USbTe in P4/nmm by PBEsol (remark: doubtful) => electronic density of states near the Fermi level (within about 0.2 eV) 2.400 states/eV per atom
SrNiCuSi in P6$_3$mc, +0.8% [11$\bar{2}$0] uniaxial strain by v2-sregTM => electronic density of states near the Fermi level (within about 0.2 eV) 0.451 states/eV per atom
Hf$_4$CN in Cmmm by WC => electronic density of states near the Fermi level (within about 0.2 eV) 0.485 states/eV per atom
NbCo4Ge3 in I4/mmm by r2SCAN (remark: doubtful: it relaxed to a cell whose proportions differ from the given one's by over 8%) => electronic density of states near the Fermi level (within about 0.2 eV) 0.282 states/eV per atom, spin polarization P close to the Fermi level 74.24 %, Hill-averaged shear modulus G$_H$ 47.11 GPa, VRH-averaged elastic modulus E 130.2 GPa, single-crystal elastic constant C11 258.4 GPa, single-crystal elastic constant C12 129.2 GPa
L12 TiPd$_3$ by r2SCAN (remark: doubtful: the average over energy may be far from the value at the Fermi level itself, and can even change the other way) => electronic density of states near the Fermi level (within about 0.2 eV) 0.511 states/eV per atom, Fermi-surface average of v$_F$ 2.264 10⁵ m/s
NbCu$_7$ in Fm$\bar{3}$m by OFR2 => electronic density of states near the Fermi level (within about 0.2 eV) 0.553 states/eV per atom, spin polarization P close to the Fermi level 34.18 %, largest local spin magnetic moment μ$_{spin}$ 0.919 Bohr magnetons
NbFeBC in P4/nmm by LDA => electronic density of states near the Fermi level (within about 0.2 eV) 0.574 states/eV per atom, spin polarization P close to the Fermi level -18.31 %, largest local spin magnetic moment μ$_{spin}$ 1.386 Bohr magnetons
CaRh5 in P6/mmm by BEEF-vdW => electronic density of states near the Fermi level (within about 0.2 eV) 1.545 states/eV per atom
Ti$_3$IrPt$_2$Si$_3$ in P3m1 by PBEsol (remark: doubtful: the average over energy may be far from the value at the Fermi level itself, and can even change the other way) => electronic density of states near the Fermi level (within about 0.2 eV) 0.468 states/eV per atom
L12 Ni3Sn in Pm-3m, -1% biaxial strain in the (001) plane by PBEsol (remark: doubtful: the average over energy may be far from the value at the Fermi level itself, and can even change the other way) => electronic density of states near the Fermi level (within about 0.2 eV) 0.684 states/eV per atom
TiTa$_2$Ge$_6$ in C222, +1.6% [001] uniaxial strain by r2SCAN => electronic density of states near the Fermi level (within about 0.2 eV) 0.262 states/eV per atom, stress along the uniaxial loading direction (positive for tension) 5.503 GPa
TaW$_2$ in Fd$\bar{3}$m by r²SCAN+rVV10 => electronic density of states near the Fermi level (within about 0.2 eV) 0.758 states/eV per atom
Nb5MnPt4 in P4/mmm, on the lattice of Nb5MnRh4 by HSE06 => electronic density of states near the Fermi level (within about 0.2 eV) 0.541 states/eV per atom
Au6In2Bi in C2/m by LDA => electronic density of states near the Fermi level (within about 0.2 eV) 0.352 states/eV per atom
TaMo$_2$Se$_2$Te$_4$ in P3m1 by r²SCAN+rVV10 => electronic density of states near the Fermi level (within about 0.2 eV) 0.434 states/eV per atom
Mg$_7$Ga in P$\bar{6}$m2 by SCAN => electronic density of states near the Fermi level (within about 0.2 eV) 0.398 states/eV per atom
Mn$_4$GaC$_2$As in P$\bar{6}$m2, external pressure of 4.5 GPa by SCAN => electronic density of states near the Fermi level (within about 0.2 eV) 0.387 states/eV per atom, spin polarization P close to the Fermi level -34.37 %, largest local spin magnetic moment μ$_{spin}$ 2.347 Bohr magnetons
Cd$_3$In$_2$Al in Cmmm by PBEsol => electronic density of states near the Fermi level (within about 0.2 eV) 0.385 states/eV per atom
Cu$_7$Sn$_3$ in C2/m, +1.5% [001] uniaxial strain by PBEsol => electronic density of states near the Fermi level (within about 0.2 eV) 0.306 states/eV per atom
Rh$_5$Al$_3$ in Cmmm, in the Pd$_5$Al$_3$ lattice by HSE06 => electronic density of states near the Fermi level (within about 0.2 eV) 0.427 states/eV per atom
PdZrF$_6$ in R$\bar{3}$, external pressure of 6 GPa by r2SCAN => electronic density of states near the Fermi level (within about 0.2 eV) 1.100 states/eV per atom
HfTaSeTe$_3$ in Pm by PBEsol => electronic density of states near the Fermi level (within about 0.2 eV) 0.470 states/eV per atom
TaMnGe in P$\bar{6}$2m by LDA => electronic density of states near the Fermi level (within about 0.2 eV) 0.713 states/eV per atom, spin polarization P close to the Fermi level 15.04 %, largest local spin magnetic moment μ$_{spin}$ 0.591 Bohr magnetons
LaAu$_6$Si$_2$ in P4/mmm by N12 => electronic density of states near the Fermi level (within about 0.2 eV) 0.344 states/eV per atom